Crystal & System & Theory & Remark & ¹⁷O quadrupole coupling constant (C_Q) [MHz] \\
\hline
low-density a-InGaZnO$_{4}$ (ρ = 5.24 g/cm³) & O atom (bonded to 1 In, 1 Ga and 1 Zn at 1.86 to 2.17 Å), quenched, defect-free, sample ID 4 & LAK on r²SCAN geometries & such values missed their lab check; a learned potential made the glass & 5.70 \\